Computed values

When a Ga atom (bonded to 6 O; 3.74 Å from the defect) at interstitial H (charge -1; as H on metal; nearest metals Ga at 1.7 Å, In at 2.0 Å, Ga at 3.1 Å, Ga at 3.2 Å and Ga at 3.2 Å) in amorphous In-Ga oxide (In:Ga = 1:5) is calculated with HSE06 on r²SCAN geometries (remark: such values missed their lab check; a learned potential made the glass; usually not the lowest form at this charge; includes a lasting rearrangement of the glass), the ⁷¹Ga quadrupolar coupling constant C_Q is -8.4 MHz. We ran r²SCAN+rVV10 on Re lattice-matched in-plane to an Nb(110) substrate (3 monolayers) and found that its electron work function is 4.74 eV, its shortest adlayer–Nb(substrate) interatomic distance, first adlayer is 2.72 Å, its average Bader charge of the first-layer atoms is -0.45 e, its top-layer spin magnetic moment per atom (Hirshfeld, absolute value) is 0.00 μB and its εd − EF (top layer) is -0.67 eV. We ran r²SCAN+rVV10 on a freestanding (001)-oriented HfO₂ thin film 6 cation layers thick, cut from the ferroelectric orthorhombic Pca2_1 phase (polar axis c, at +3% biaxial strain, bare, faces named by its polarization as cut) (remark: not checked against measurements; the film left that phase as it relaxed, and what it became depends on the search) and found that its avg. O bond length (O CN = 2, positive polar face) is 1.97 Å, its average net atomic charge (Bader) of oxygen with 2 cation neighbors at the polarization's positive face is -1.21 e, its avg. O bond length (O CN = 4, positive polar face) is 2.24 Å and its average net atomic charge (Bader) of oxygen with 4 cation neighbors at the polarization's positive face is -1.38 e. When a Ga atom (bonded to 5 O; 3.81 Å from the defect) at an O vacancy (charge +2; the missing O was bonded to 2 Ga and 2 Zn; nearest metals Ga at 2.2 Å, Ga at 2.4 Å, Zn at 2.5 Å, Zn at 2.7 Å and Ga at 3.0 Å) in amorphous ternary oxide containing gallium and zinc in a mole ratio of 5 to 1 is calculated with DFT-r2SCAN (remark: not checked against measurements; a learned potential made the glass; includes a lasting rearrangement of the glass; without the cell's charged background, about 0.2 eV higher per unit of positive charge; with the core hole its sign may differ), the initial-state Ga 1s core-level shift (CLS) from the mean Ga binding energy in the defect-free film is 0.28 eV and the defect-induced initial-state shift in the Ga 1s binding energy of the same atom is 0.33 eV. When an F atom (bonded to W; F-W 1.85 Å) of intact adsorbed WF6 on clean NiAl(110) surface (coverage 1.08 per nm²) is calculated with r²SCAN ΔSCF on r²SCAN+rVV10 geometries (remark: its lab check passed, but had no case like this; partly dissociated, with a bond stretched by over 18%; may be in another magnetic state; at best metastable, as a reacted form is lower), the binding energy Eb of the fluorine 1s level with respect to the Fermi energy after calibration to one experimental line is 684.25 eV. We ran HSE06 on r²SCAN geometries on an O atom (bonded to 1 Ga and 3 Zn; to 1 Ga and 2 Zn without the defect; 3.78 Å from the defect) at an O vacancy holding one H (charge -1; as H on metal; the missing O was bonded to 2 Ga and 1 Zn; nearest metals Ga at 1.8 Å, Zn at 2.0 Å, Ga at 2.4 Å, Zn at 2.5 Å and Zn at 3.1 Å) in amorphous multicomponent oxide with In, Ga and Zn cations in a mole ratio of 1:3:6 (remark: such values missed their lab check; a learned potential made the glass; it may ionize in a larger cell; metals trap two of the electrons, and in HSE06 such forms are almost never as stable as charge +1; the sign means little, as η is near 1) and found that its ¹⁷O quadrupole coupling constant (C_Q) is -2.50 MHz. When a C atom (in C2H6Ga; bonded to 3 H and Ga; one of 2 alike) of reacted GaMe3 (split into C2H6Ga (on O) and CH3 (on Zn)) on hydroxylated wurtzite ZnO(0001), with 5.6 bridging OH per nm² (coverage 0.92 per nm²) is calculated with r²SCAN on r²SCAN+rVV10 geometries (remark: the slab has an unscreened polarization field; other products may be lower), the Bader atomic charge q(C) in the electronic ground state is -0.35 e, the C Bader charge (core-hole state, incl. hole charge) is -1.21 e, the adsorbate's uptake of Bader electrons in response to core ionisation (overstates the charge transfer) is 0.20 and the spread of initial-state C 1s binding-energy shifts over like sites (maximum minus minimum) is 0.32 eV. We ran r²SCAN-D4//ωB97X-D3(BJ) on the bimolecular gas-phase abstraction step H + NbBr₅ → NbBr₄ + HBr (remark: the same calculation in ωB97M-V missed its lab check on activation energies) and found that its activation enthalpy at 298 K relative to the separated reactants on the doublet surface is -16.1 kJ/mol. We ran LC-ωPBE-D3(BJ)/SMD//B3LYP-D4 on the aqueous cleavage of the Si-O bond of Si(OH)3-OPO(OH)2 (a cluster model of phosphosilicate glass) by acid hydrolysis with H3O⁺ (3 further explicit waters, etchant at 1 mol/L, associative path) (remark: this method missed its lab check; probably too high, as the hydronium must stay beside the bond) and found that its ΔG of the reactant complex vs. separated reactants (25 °C) is 8.8 kJ/mol, its relative free energy ΔG of the adduct IM1 at 25 °C (separated reactants taken as zero) is 42.1 kJ/mol, its ΔG of the second intermediate vs. separated reactants (adduct, 25 °C) is 55.4 kJ/mol and its Gibbs free energy of the product complex relative to the separated reactants at 25 °C is 15.3 kJ/mol. We ran DD-RSH-CAM on In on Zr's site in HfZrO4 (space group P-1) (an ordered alloy) and found that its r_min(In–O), charge state q = +3 is 2.01 Å, its distance of the In atom from the lattice site, charge +3 is 0.74 Å, its r_min(In–O), charge state q = +2 is 2.06 Å, its distance of the In atom from the lattice site, charge +2 is 0.32 Å, its r_min(In–O), charge state q = +1 is 2.09 Å and its distance of the In atom from the lattice site, charge +1 is 0.23 Å. When SrTiO₃ in the perovskite structure with 4 La and 4 Sc substituting for Sr and Ti, respectively, per 8 f.u. (one quasi-random cell, stress-free, space group P1, pseudocubic axes a ≤ b ≤ c) is calculated with PBEsol on r²SCAN+rVV10 geometries (remark: this method missed its lab check), the optical dielectric constant along the a axis is 5.37, the bb component of the electronic dielectric tensor is 5.39 and the optical-frequency dielectric constant for E ∥ c is 5.47. We ran r²SCAN+rVV10 on an orthorhombic (Pca2_1) Hf₀.₅Zr₀.₅O₂(001) ferroelectric capacitor with Mo(110) electrodes at zero bias (8 cation planes thick, ordered alloy, bcc Mo strained to fit the film, abrupt single-domain model, polarization counted from cubic fluorite, polarized from bottom to top, with one O vacancy between cation planes 5 and 6 from the bottom, on a site that is threefold in the bulk, one per 79 Å², neutral cell, planes counted from the interface that the polarization points away from) (remark: not checked against measurements; the defect is spread over several sites) and found that its mean net Bader charge on the cations of cation layer 1 is 2.41 e, its mean net Bader charge on the cations of cation layer 2 is 2.67 e, its mean net Bader charge on the cations of cation layer 3 is 2.67 e, its mean net Bader charge on the cations of cation layer 4 is 2.67 e, its mean net Bader charge on the cations of cation layer 5 is 2.67 e and its mean net Bader charge on the cations of cation layer 6 is 2.66 e. When the reaction RuCp2 → C10H9Ru* + H* (by C-H scission, with the H going to the surface's N; RuCp2 = bis(cyclopentadienyl)ruthenium) at a full inhibitor layer of bis(dimethylamino)dimethylsilane (bound by SiMe2(NMe2)2 → SiC4H12N* + C2H6N*; 1.1 per nm²), less one molecule per cell, on clean TiN(100) surface (1.78 nm² cell) is calculated with r²SCAN+rVV10, the length of the reacting H–N bond in the transition-state structure is 1.28 Å, the length of the reacting C–H bond in the transition-state structure is 1.49 Å and the length of the reacting C–Ti bond in the transition-state structure is 2.32 Å. When an O atom (bonded to 3 In; 2.93 Å from the defect) at an O vacancy (charge +2; the missing O was bonded to 2 In and 1 Ga; nearest metals Ga at 1.8 Å, In at 2.5 Å, In at 2.6 Å, In at 2.9 Å and In at 3.4 Å) in amorphous In-Ga oxide (In:Ga = 2:1) is calculated with DFT-r2SCAN (remark: not checked against measurements; a learned potential made the glass; includes a lasting rearrangement of the glass; without the cell's charged background, about 0.2 eV higher per unit of positive charge; with the core hole its sign may differ), the initial-state O 1s core-level shift (CLS) from the mean O binding energy in the defect-free film is -0.10 eV and the defect-induced initial-state shift in the O 1s binding energy of the same atom is 0.28 eV. We ran DFT-HSE06 on Ga on As's site in zinc-blende GaAs (space group F-43m) (charge +1, spin 3/2, about Td symmetry, nucleus: Ga with 4 Ga at 2.56 to 2.59 Å, part of the defect and with the most spin) (remark: the ground state is unsure; the isotropic part lacks core polarization) and found that its gallium-69 contact hyperfine constant is -119 MHz and its dipolar hyperfine coupling T(⁶⁹Ga) (A∥ = A_iso + 2T) is 0.00 MHz. When the aqueous conversion of [AsCl2(OH)] (trigonal pyramidal, singlet) to [AsCl2(OH)(H2O)] (seesaw, singlet) (balanced by liquid water) is calculated with ωB97M-V/SMD//B3LYP-D4 with 12 explicit outer waters and a learned potential's vibrations (remark: not checked against measurements; unsure by about 10 kJ/mol), the ΔG°(25 °C) is 7.0 kJ/mol. We ran r²SCAN ΔSCF on HSE06 geometries on a Hf atom (bonded to 6 O at 2.01 to 2.34 Å; 5.9 Å into the amorphous HfO2 from the interface) in a stack of Ge(001) with an overlayer of HfO₂ (remark: atoms' shifts narrowly missed their lab check; one small model of the interface; the frozen core made Hf's shifts 21% too large in test molecules) and found that its Hf 4f core-electron binding energy shift (ΔCEBE), with the a-HfO₂ interior average set to zero is 0.27 eV. We ran PBE0-D3(BJ)//ωB97X-D3(BJ) (ωB97X-V for some structures) on the gas-phase ligand exchange RuCl4 + SiH3N(CH3)2 → Ru(N(CH3)2)Cl3 + SiH3Cl (remark: not checked against measurements; a ground state's spin is unsure) and found that its enthalpic barrier at 298 K from infinitely separated reactants along the singlet reaction path is -39.1 kJ/mol. We ran B2GP-PLYP-D3(BJ)//ωB97X-D3(BJ) on the gas-phase dissociative ionization e⁻ + InMe2(PH3) → InMe2⁺ + PH3 + 2 e⁻ (remark: not checked against measurements) and found that its thermochemical reaction threshold ΔE(0 K) is 6.05 eV. When Ni on Rh's site at the 1/2⟨110⟩ 60° dislocation in rhodium (space group Fm-3m) (Burgers vector 1/2⟨110⟩, line along ⟨110⟩, glide plane (111), one defect per 8.0 Å of line) is calculated with DFT-PBEsol (remark: the same calculation in r2SCAN missed its lab check in other metals), the defect–dislocation interaction energy, with attraction counted as positive is 0.41 eV. When the gas-phase dissociation HfCl3(NHtBu)⁺ → HfCl3⁺ + NHtBu is calculated with ωB97M-V//ωB97X-D3(BJ) (remark: not checked against measurements), the ΔE_diss(0 K) is 3.56 eV. When the dissociative attachment process e + AlHBr₂ → H⁻ + AlBr₂ in the gas phase is calculated with ωB97M-V//ωB97X-D3(BJ) (remark: not checked against measurements), the thermochemical reaction threshold ΔE(0 K) is 2.77 eV. We ran rev-vdW-DF2 on the reaction Ir(acac)3* → Ir(acac)2* + acac* on Ir(111) precovered with 3.7 NH per nm² (1.61 nm² cell, acac: acetylacetonate) (remark: the search may have missed a lower arrangement of the layer) and found that its r(Ir···O) of the scissile bond in the transition structure is 2.31 Å, its modulus of the imaginary harmonic frequency of the transition structure on a rigid slab is 144 1/cm, its net adsorbate charge at the transition state from Bader analysis is -0.97 e and its E_ZPE(TS) − E_ZPE(IS) is -0.13 eV. When Si-site Sb (Sb_Si) in α-quartz silica (charge -1) is calculated with DFT-r2SCAN, the O Bader charge averaged over 2 atoms located 2.0 Å from the center of the defect is -1.47 e, the O Bader charge averaged over 2 atoms located 2.1 Å from the center of the defect is -1.50 e, the Si Bader charge averaged over 2 atoms located 3.1 Å from the center of the defect is 3.20 e, the O Bader charge averaged over 2 atoms located 3.3 Å from the center of the defect is -1.62 e, the Si Bader charge averaged over 2 atoms located 3.3 Å from the center of the defect is 3.22 e and the O Bader charge averaged over 4 atoms located 3.6 Å from the center of the defect is -1.62 e. We ran optB88-vdW//rev-vdW-DF2 on the F-transfer step from adsorbed SiF₂ to the W(110) surface, SiF₂* → SiF* + F* (remark: the same calculation in rev-vdW-DF2 missed its lab check) and found that its activation energy from the adsorbed reactant is 0.19 eV and its apparent activation barrier, referenced to the gas-phase reactant is -2.22 eV. We ran DFT-r2SCAN on InAs (F-43m) with Be on 6.25% of the In sites (1.1×10²¹ cm⁻³) (periodic array of neutral dopants, at the undoped r2SCAN+rVV10 lattice, no spin-orbit coupling) (remark: not checked against measurements) and found that its depth of the Fermi level below the VBM is 0.270 eV and its Fermi level position below the conduction band minimum is 0.470 eV. We ran DFT-HSE06 on a Ga dangling bond (backed by three N) with added H near the interface of SiO2 on the polar faces of Al0.25Ga0.75N (0.5 Å into the Al0.25Ga0.75N from interface 1, the metal face, (0001), of Al0.25Ga0.75N against SiO2) (remark: one site in one model; a lower structure may be missing; the passivant doesn't stay bonded at the defect; the defect moves or rebonds away from this site; not checked against measurements) and found that its binding energy relative to an isolated H atom (positive if bound) with the Fermi level at the valence band maximum of Al₀.₂₅Ga₀.₇₅N is 4.14 eV and its H binding energy Eb (free-atom reference, positive if bound, EF at Al₀.₂₅Ga₀.₇₅N midgap) is 2.28 eV. When an N atom (in C9H24HfN3; bonded to 2 C and Hf) of the adsorbed product of the step O-H* + Hf(NEtMe)4 → O-Hf(NEtMe)3* + HNEtMe on bixbyite-phase In₂O₃(111) after hydroxylation, with 3.4 OH/nm² in bridging positions (coverage 0.56 per nm²) is calculated with r²SCAN on r²SCAN+rVV10 geometries (remark: the product may have lower forms), the Bader atomic charge q(N) in the electronic ground state is -1.28 e, the N Bader charge (core-hole state, incl. hole charge) is -1.20 e and the adsorbate's uptake of Bader electrons in response to core ionisation (overstates the charge transfer) is 0.21. When MoOF4 adsorbed on a-Ta₂O₅ slab with 4.7 surface OH per nm² (1.27 nm² cell) is calculated with r²SCAN+rVV10 (remark: not checked against measurements; includes a surface proton's move; one patch of a glass that a learned potential made; the slab has a lower form), the adsorption energy for molecular (undissociated) adsorption, negative if favorable is -1.78 eV. We ran r²SCAN+rVV10 on an isolated slab with 8 metal-atom layers built from bulk P21/c ZrO₂ in the (011) orientation (bare) (remark: not checked against measurements; the k-mesh can miss a band edge) and found that its average bulk-based EA of the two surfaces is 2.14 eV. We ran r²SCAN+rVV10 with spin–orbit coupling on substrate-free 1L 2H-MoTe₂ containing an intralayer Cr interstitial (remark: such values missed their lab check) and found that its acceptor ionization energy (-/0) is 0.93 eV, its E_CBM - E(-/0) is 0.11 eV, its (0/-1) charge transition level relative to the vacuum level is -4.02 eV, its E(2-/-) - E_VBM is 1.74 eV, its E_CBM - E(2-/-) is -0.70 eV and its (-1/-2) charge transition level relative to the vacuum level is -3.20 eV. We ran r²SCAN ΔSCF on r²SCAN+rVV10 geometries on an F atom (bonded to Al of the surface; F-surface Al 1.64 Å) of reacted MoF6 (split into F4Mo (on Al and O) and 2 × F (on Al)) on bare α-Al2O3(0001) (coverage 0.73 per nm²) (remark: its lab check passed, but had no case like this; other products may be lower) and found that its F 1s binding energy (referenced to the vacuum level of the adsorbate-free surface, calibrated to one measured line) is 689.44 eV.